Task: estimate the HSE06 result for WMn2Si (#40) (remark: doubtful: a missing or small moment may come from starting with too little spin, or none).
Answer: energy relative to the composition-weighted average of Mn3Si and W3Si in their Pm-3n forms 775.2 meV/atom